Computed values

Formula & Space group & Functional & Result \\
\hline
CoICl & Pna2_1, #33 & r²SCAN+U+rVV10 & mean atomic spin moment of cobalt including its induced spin density 3 μB \\
FeGe2 & P4_2/mnm, #136 & r2SCAN & V/N 16.6 Å3/atom \\